DFT results

α-cristobalite SiO2(101) with 4.9 F per nm², ligand transfer F* + SnCl2 → Cl* + SnFCl, which hands Cl to a top Si atom (originally bonded to 3 O and 1 F), 1.63 nm² cell | transition-state theory on RPBE//r2SCAN+rVV10 (remark: r2SCAN+rVV10 missed its lab check on barriers; a lower path may exist) | common logarithm of the reaction frequency per free site in s⁻¹ at 150 °C, gas supplied at 1 Torr -16.9 | common logarithm of the reaction frequency per free site in s⁻¹ at 250 °C, gas supplied at 1 Torr -13.5 | common logarithm of the reaction frequency per free site in s⁻¹ at 350 °C, gas supplied at 1 Torr -11.2